With PW6B95-D3(BJ)//ωB97X-D3(BJ), we obtain for the gas-phase ligand exchange MoCp2Cl2 + SiH3N(CH3)2 → Mo(N(CH3)2)Cp2Cl + SiH3Cl (remark: not checked against measurements; part of the path wasn't followed, so the barrier may be higher) a transition-state enthalpy at 298 K (relative to the separated reactants, singlet path, step 1 of 2) of 129.5 kJ/mol. Calculations on the elementary step Ir(C2H4)(acac)* → Ir(C2H4)* + acac* over the Ir(100) slab (acac: acetylacetonate) with r2SCAN+rVV10//rev-vdW-DF2 (remark: this method puts whole depositions too far uphill) yield a reaction energy (each species adsorbed separately) of -0.13 eV. With r²SCAN, we obtain for near-interface N_O plus H in an a-Al2O3/a-InGaZnO4 stack (6.6 Å into the amorphous InGaZnO4 from interface 2) (remark: one site in one model; the passivant doesn't stay bonded at the defect; includes a wider rearrangement of the stack; not checked against measurements) a binding energy (positive if bound) relative to a free H atom (charge 0 before and after) of 4.69 eV. With optB88-vdW//rev-vdW-DF2, we obtain for HCOOH* decomposition to CHOH* and O* on the (321) face of molybdenum carrying 1.8 acetylacetonate groups per square nanometer (1.67 nm² cell, acac: acetylacetonate) (remark: the same calculation in rev-vdW-DF2 missed its lab check on clean surfaces' barriers; the layer has a lower arrangement that the search missed; the clean surface's cell may differ in width) an energy of the transition state less that on the clean surface, both relative to the gas of 0.25 eV. With r2SCAN on r2SCAN+rVV10 geometries, we obtain for intact adsorbed PH3 on OH-terminated m-ZrO2(-111) (4.5 bridging OH nm⁻²) (coverage 0.75 per nm²) a shift of the vacuum level by the adsorbate (relative to the adsorbate-free surface) of -0.28 eV. With optB88-vdW//rev-vdW-DF2, we obtain for the reaction Ta((CH3)3CN)(N(CH3)2)3(NH2)* → Ta((CH3)3CN)(N(CH3)2)3* + NH2* on N-terminated ε-TaN(10-11) (remark: this method puts whole depositions too far uphill) a reaction energy (each species adsorbed separately) of -1.22 eV. With r2SCAN+rVV10, we obtain for the reaction N-H* + ZrCp(NMe2)3 → N-Zr(C5H5)(NMe2)2* + HNMe2 (first ligand exchange) on Si(100)-(2×1), with one NH2 and one H on each dimer, and every NH2 on the same side of the row (1.18 nm² cell) (remark: not checked against measurements) an adsorption energy before reaction (negative if bound) of -0.76 eV, a reaction energy (from the separated reactants to the separated products) of -0.65 eV, a reaction energy (from the separated reactants to the adsorbed products, before desorption) of -0.93 eV and a desorption energy of the gaseous product of 0.28 eV. Calculations on cesium interstitial in amorphous Si2N2O (charge +1, mean over cells' lowest sites) with r²SCAN (remark: this method missed its lab check; a learned potential made the glass; the guest binds to a flaw of the glass in some cells) yield a distance from Cs to its nearest atom of 2.74 Å. With harmonic transition-state theory on RPBE//rev-vdW-DF2, we obtain for the splitting of surface-bound SiFN(CH3)2 into surface-bound SiN(CH3)2 and one fluorine adatom on the silicon/titanium-terminated (131) face of C54 TiSi2 (a-axis shortest, c-axis longest) a log10 of the forward rate constant in s⁻¹ (200 °C) of 11.9, a log10 of the forward rate constant in s⁻¹ (300 °C) of 12.0, a log10 of the forward rate constant in s⁻¹ (400 °C) of 12.1 and a log10 of the backward rate constant in s⁻¹ (300 °C, per site at unit coverages) of 5.9. Calculations on an O vacancy holding one H (charge 0; as H on metal; the missing O was bonded to 4 Zn; nearest metals Zn at 1.8 Å, Zn at 1.9 Å, Zn at 2.1 Å, Zn at 2.4 Å and Zn at 3.6 Å) in a-Ga-Zn-O (cation ratio Ga:Zn = 1:5) with LAK on r2SCAN geometries (remark: not checked against measurements; a learned potential made the glass; this form is never the stable one in HSE06) yield a standard deviation of the whole ESR pattern from In, Ga and H hyperfine splittings of 1.5 mT, a standard deviation of the whole ESR pattern from In, Ga and H hyperfine splittings (without the nucleus that adds most) of 1.1 mT and a participation ratio of the spin (as a share of a cell of about 150 atoms) of 0.057. Calculations on a surface O atom (bonded to 2 Hf, and to Si of the adsorbate; 0.1 Å above the adsorbate-free surface's top heavy atom) beside the adsorbed product of the step SiH(NMe2)3 → SiH(NMe2)2* + NMe2* on clean (-111) face of HfO2 in the monoclinic phase (coverage 0.76 per nm²) with PBEsol ΔSCF on r2SCAN+rVV10 geometries (remark: its lab check passed, but had no case like this; the product may have lower forms) yield a core-level O 1s binding energy (from the vacuum level of the adsorbate-free surface, calibrated to one measured line) of 536.72 eV and a core-level O 1s binding-energy shift (relative to the substrate's own line) of 1.07 eV. With LAK with a full core hole on r2SCAN geometries, we obtain for an O atom (neighbours Ga at 1.87 Å (which has 4 O), Zn at 1.90 Å (3 O), Zn at 1.97 Å (4 O), Zn at 2.15 Å (4 O); 2.75 Å from the defect) at an O vacancy (charge +2; the missing O was bonded to 4 Zn; nearest metals Zn at 2.3 Å, Zn at 2.5 Å, Zn at 2.7 Å, Zn at 2.7 Å and Ga at 3.3 Å) in a-Ga-Zn-O (cation ratio Ga:Zn = 1:1) (remark: such values missed their lab check; a learned potential made the glass) a shift of the onset of the O K-edge absorption (relative to the same atom without the defect) of 0.01 eV and a shift of the centroid of the O K-edge absorption (relative to the same atom without the defect) of 0.10 eV.